Simulation summary

HSE06 gives a Nb dopant on a C site (Nb_{C}) in 4H-silicon carbide (substitutional site 2a, coordination number 4 with Si ligands, mean bond length at the site 1.89 Å) (remark: less sure for a partly filled d or f shell; a charge may not be stable; the host's gap may be too narrow) a triple donor level (+3/+2) above Ev of 0.26 eV, a triple donor level (+3/+2) below Ec of 2.88 eV, a donor level (+1/0) above Ev of 2.49 eV, a donor ionization energy (+1/0) of 0.65 eV, an acceptor ionization energy (0/-1) of 2.64 eV and an acceptor level (0/-1) below Ec of 0.50 eV.
HISS gives a F interstitial next to a H interstitial (F_{i}–H_{i}) in monoclinic hafnium oxide (space group P2_1/c) (net spin moment: 0 μB for charge 0, 1 μB for charge -1) (remark: one charge is never the lowest (negative U); this method missed its lab check) an acceptor ionization energy (0/-1) of 6.35 eV and an acceptor level (0/-1) below Ec of 0.23 eV.
HSE06 gives a C dopant on an O site (C_{O}) in cubic yttrium oxide (space group Ia-3) (remark: the host's gap may be too narrow) a transition level (+4/+2) above Ev of 2.63 eV, a transition level (+4/+2) below Ec of 3.02 eV, a transition level (+2/0) above Ev of 3.11 eV, a transition level (+2/0) below Ec of 2.54 eV, an acceptor ionization energy (0/-1) of 3.44 eV and an acceptor level (0/-1) below Ec of 2.21 eV.
r²SCAN gives Rh on Si's site in beta-Si3N4 (space group P63/m) (net spin 1 μB at charge 0 and 2 μB at charge -1) (remark: this method missed its lab check) an acceptor ionization energy (0/-1) of 1.72 eV and an acceptor level (0/-1) below Ec of 3.27 eV.
HSE06 gives fluorine substituting for selenium in a free-standing 2H Janus WSSe single layer (remark: such values missed their lab check) a donor level (+1/0) above Ev of 0.99 eV, a donor ionization energy (+1/0) of 1.25 eV, a (+1/0) transition level referenced to vacuum of -4.83 eV, an acceptor ionization energy (0/-1) of 2.10 eV, an acceptor level (0/-1) below Ec of 0.14 eV and a (0/-1) transition level referenced to vacuum of -3.72 eV.
dielectric-dependent range-separated hybrid r²SCAN gives H interstitial within a freestanding 2H-MoTe2 monolayer (remark: the defect holds the carrier little better than the perfect sheet does; such values missed their lab check) an acceptor ionization energy (0/-1) of 1.69 eV, an acceptor level (0/-1) below Ec of 0.22 eV and a (0/-1) transition level referenced to vacuum of -3.71 eV.
DD-RSH-CAM gives a substitutional copper impurity at the boron site in cubic BN (remark: less sure for a partly filled d or f shell; this method missed its lab check) a donor level (+1/0) above Ev of 0.97 eV, a donor ionization energy (+1/0) of 5.57 eV, an acceptor ionization energy (0/-1) of 1.96 eV, an acceptor level (0/-1) below Ec of 4.58 eV, a double acceptor level (-1/-2) above Ev of 4.82 eV and a double acceptor level (-1/-2) below Ec of 1.72 eV.
DD-r²SCAN predicts that a S dopant on an O site (S_{O}) in IGZO (space group P2/m) (ordered cation arrangement, at the O site with 2 Ga and 2 Zn nearest neighbours, mean distance 1.99 Å, net magnetization 1 μB in charge state +3 and 0 μB in charge state +2, metastable structure in charge state +3) (remark: one charge is never the lowest (negative U); an unsure charge correction) has a triple donor level (+3/+2) above Ev of 0.65 eV and a triple donor level (+3/+2) below Ec of 3.44 eV.
HSE06 predicts that Cu adsorbed on free-standing single-layer 2H-MoS2 (remark: depends on the cell's size; the carrier is lower when delocalised; such values missed their lab check) has an acceptor ionization energy (0/-1) of 2.63 eV, an acceptor level (0/-1) below Ec of -0.41 eV and a (0/-1) transition level referenced to vacuum of -3.75 eV.
DD-r²SCAN predicts that a Fe dopant on a Hf site (Fe_{Hf}) in ordered Hf0.5Zr0.5O2 (space group Pc) (ordered phase of the alloy, minimum-energy defect configuration at each q) (remark: not checked against measurements) has a double acceptor level (-1/-2) above Ev of 3.93 eV, a linear pressure coefficient of ε(-1/-2) − E_VBM of 28 meV/GPa and a shift per unit pressure of the (-1/-2) trap depth measured from the conduction band edge, EC − ET of -15 meV/GPa.
HISS predicts that a Na dopant on a Ga site (Na_{Ga}) in gallium nitride (net spin moment: 3 μB for charge +1, 2 μB for charge 0) (remark: the spin is unsure; this method missed its lab check) has a donor level (+1/0) above Ev of 0.82 eV and a donor ionization energy (+1/0) of 3.24 eV.
HSE06 predicts that a Hg dopant on a Ga site (Hg_{Ga}) in beta-gallium oxide (global-minimum configuration found for each charge state) (remark: not checked against measurements) has a donor level (+1/0) above Ev of 1.12 eV, a linear pressure coefficient of ε(+1/0) − E_VBM of 11 meV/GPa and a shift per unit pressure of the (+1/0) trap depth measured from the conduction band edge, EC − ET of 35 meV/GPa.
DD-r²SCAN gives a vanadium dopant on an In site in cubic indium oxide (In site type: 6 × O at mean 2.19 Å, spin polarization 1 μB at q = +1 and 2 μB at q = 0) a donor level (+1/0) above Ev of 2.51 eV and a donor ionization energy (+1/0) of 1.01 eV.
r²SCAN gives O_i in a-In-Ga-Zn-O (In:Ga:Zn = 1:4:1) (site hosting a peroxo group at defect charge 0, one O having Ga neighbors at 1.92 and 1.95 Å, its partner Ga at 2.03 Å and Zn at 2.06 Å) (remark: a learned potential made the glass; not checked against measurements, and a related check on crystals missed; one site in one model) a transition level (0/-2) above Ev of 1.10 eV.
DD-RSH-CAM gives Ru on Zr's site in monoclinic ZrO2 (space group P21/c) (remark: not converged with the cell's size; less sure for a partly filled d or f shell) a transition level (+3/+1) above Ev of 0.82 eV and a transition level (+3/+1) below Ec of 5.47 eV.
r²SCAN gives oxygen interstitial (O_i) in amorphous Ga-Zn oxide with Ga:Zn = 1:2 (site whose relaxed q = 0 state is a peroxy group, bonds in Å: first O to Ga 1.90 and Zn 2.08, second O to Zn 1.92 and 1.98) (remark: a learned potential made the glass; not checked against measurements, and a related check on crystals missed; one site in one model) a transition level (0/-2) above Ev of 0.48 eV.
r²SCAN predicts that Au on Si's site next to In on Si's site in diamond cubic Si (space group Fd-3m) (net spin 1 μB at charge +1 and 2 μB at charge 0) (remark: the spin is unsure; depends on the cell's size; this method missed its lab check) has a donor level (+1/0) above Ev of 0.12 eV and a donor ionization energy (+1/0) of 0.66 eV.
r²SCAN with HSE06 band edges predicts that a C dopant on an Al site (C_{Al}) in alpha-alumina (space group R-3c) (remark: an unsure finite-size correction; the host's gap may be too narrow; this method missed its lab check) has a transition level (-4/-5) above Ev of 6.86 eV and a transition level (-4/-5) below Ec of 1.25 eV.
r²SCAN with HSE06 band edges gives a Fe interstitial (Fe_{i}) in gallium arsenide (remark: a lower state may be missing; spin-orbit coupling matters here, and is left out; less sure for a partly filled d or f shell) a donor level (+1/0) above Ev of 1.03 eV and a donor ionization energy (+1/0) of 0.33 eV.
HSE06 gives Si on Sn's site in free-standing monolayer 1T-SnSe2 (remark: the defect holds the carrier little better than the perfect sheet does; one charge is never the lowest in HSE06 (negative U); such values missed their lab check) a donor level (+1/0) above Ev of -0.12 eV, a donor ionization energy (+1/0) of 1.65 eV and a (+1/0) transition level referenced to vacuum of -6.70 eV.
DD-RSH-CAM predicts that a W interstitial (W_{i}) in cubic aluminum phosphide (remark: a lower state may be missing; spin-orbit coupling matters here, and is left out; less sure for a partly filled d or f shell; a charge may not be stable; this method missed its lab check) has a triple donor level (+3/+2) above Ev of 0.28 eV and a triple donor level (+3/+2) below Ec of 2.21 eV.
HSE06 predicts that a Ga-site vacancy (V_{Ga}) in CuAu-I ordered In0.5Ga0.5As (space group P-4m2) (ordered phase of the alloy, minimum-energy defect configuration at each q) (remark: the spin is unsure; not checked against measurements) has a double acceptor level (-1/-2) above Ev of 0.36 eV, a linear pressure coefficient of ε(-1/-2) − E_VBM of -16 meV/GPa and a shift per unit pressure of the (-1/-2) trap depth measured from the conduction band edge, EC − ET of 120 meV/GPa.
r²SCAN+rVV10 gives 1T-ZrSe2 (monolayer, free-standing), defect: Cl adatom (remark: a shallow level, mostly set by the cell's size; depends on the cell's size; one charge is never the lowest in HSE06 (negative U); such values missed their lab check) an acceptor ionization energy (0/-1) of 0.16 eV, an acceptor level (0/-1) below Ec of 0.68 eV and a (0/-1) transition level referenced to vacuum of -5.83 eV.
HSE06 predicts that oxygen interstitial (O_i) in amorphous In-Ga oxide with In:Ga = 3:1 (site where the 0 charge state forms a peroxide anion, each O coordinated to two In, at 2.12 and 2.24 Å for one O and 2.20 and 2.28 Å for the other) (remark: a learned potential made the glass; not checked against measurements, and a related check on crystals missed; one site in one model) has a transition level (0/-2) above Ev of 1.77 eV.